Simulation summary

Zr2HfSiO8 (space group Cmmm), neutral Zr-on-Hf antisite, 48-atom cell by DFT (PBE) -> avg. 1NN radial relaxation around the defect (+ outward, − inward) 0.010 Å, greatest distance moved by any host atom 0.015 Å
SrH2 (space group Fm-3m), (111) slab, 10.2 Å thick by r2SCAN meta-GGA -> theoretical bandgap 2.04 eV
VTaC2, (11-20) film, about 9 Å thick ({110} on the underlying cubic axes), with Hf for the outermost V by DFT (PBE) -> work function φ 3.70 eV
β-GaN, neutral interstitial N, 32 atoms/cell by DFT-LDA -> total spin moment ms of the cell 1 μ_B, largest single-site spin moment (m_max) 0.189 μ_B